DFT results

Task: estimate the PBEsol result for SrGeN2 in P21/c.
Answer: E_f -0.65 eV per atom

Q: What does r2SCAN give for TiCu2Al in P63/mmc?
A: The E_f is -0.29 eV per atom.

Q: What does WC give for Al2Se2Te in I41md (remark: doubtful: it includes the strain energy of another functional's geometry)?
A: The E_f is -0.70 eV per atom.

Task: estimate the r2SCAN+SOC result for Zr5Ti4Ir4 in I4/m (remark: doubtful: it includes the strain energy of another functional's geometry).
Answer: E_f -0.72 eV per atom

Task: estimate the PET-MAD-S 1.6 (machine-learned potential) result for Au3Cu2 in C2/m.
Answer: E_f -0.01 eV per atom

Task: estimate the LDA result for Au6InSb in P-6m2.
Answer: E_f -0.04 eV per atom

Task: estimate the WC result for AgFeI4 in I-4 (remark: not the ground state).
Answer: E_f -0.34 eV per atom

Task: estimate the MACE-MPA-0 (machine-learned potential) result for Al2Ga2Se3S2 in Cm.
Answer: E_f -0.62 eV per atom

Task: estimate the PET-OMat-S (machine-learned potential) result for cobalt monosilicide (CoSi) in C2/m.
Answer: E_f -0.48 eV per atom
Measurements on CoSi (FeSi type, P213) find a formation enthalpy of -24 kcal/mol.

Q: What does SevenNet-l3i5+D3(BJ) (machine-learned potential) give for Sn6SiGe7 in R3m?
A: The E_f is 0.05 eV per atom.

Q: What does PBEsol give for ZrTaTiWC4 in Cm?
A: The E_f is -0.65 eV per atom.

Task: estimate the PBEsol result for CdAs2 in P21/c.
Answer: E_f -0.01 eV per atom
Experimentally, CdAs2 (I4122) has a formation enthalpy of -18 kJ/mol.

Task: estimate the OFR2 result for Zr4Zn6AlSn5 in Fmmm (remark: doubtful: it includes the strain energy of another functional's geometry).
Answer: E_f -0.27 eV per atom

Task: estimate the WC result for MgCd7Ga in Fmm2 (remark: doubtful: it includes the strain energy of another functional's geometry).
Answer: E_f -0.01 eV per atom

Q: What does rVV10 give for ordered PtS1.5Se0.5 in Cm?
A: The E_f is -0.44 eV per atom.

Task: estimate the RPA@r2SCAN result for TaV3Mn2Os2 in I4mm.
Answer: E_f -0.28 eV per atom